compound; symmetry; system; functional; result
TiO2; P3221; +2.4% biaxial strain in the (0001) plane; r2SCAN; "E_strained − E_unstrained 4.998 meV atom⁻¹; average in-plane stress (tensile positive) 1.722 GPa"
AlGaIn2Sb4; Pmm2; -1.5% uniaxial strain along [010]; PBEsol; "E_strained − E_unstrained 1.570 meV atom⁻¹; stress along the uniaxial loading direction (positive for tension) -1.026 GPa"